First-principles data

According to MS2, orthorhombic Ga3Al3N4As2 (space group No. 25) (uniaxially strained by +1% along [010]) has an average DOS within approximately ±0.4 eV of the Fermi level of 0.095 states/eV per atom.

At the MS2 level, TiGe2O6 (space group C2) (on the lattice of TiSi2O6) shows a computed bandgap of 4.51 eV.